Formula  System  Method  Remark  C_Q (e²qQ/h) of ¹⁷O [MHz]
a-InGaZnO$_{4}$ (cooling rate 3 K/ps)  O atom (bonded to 1 In, 1 Ga and 1 Zn; 3.99 Å from the defect) at an O vacancy holding one H (charge -1; as H on metal; the missing O was bonded to 2 In, 1 Ga and 1 Zn; nearest metals In at 1.3 Å, In at 2.1 Å, Ga at 2.3 Å, Zn at 2.7 Å and Ga at 3.4 Å)  LAK on r²SCAN geometries  such values missed their lab check; a learned potential made the glass; metals trap two of the electrons, and in HSE06 such forms are almost never as stable as charge +1  3.47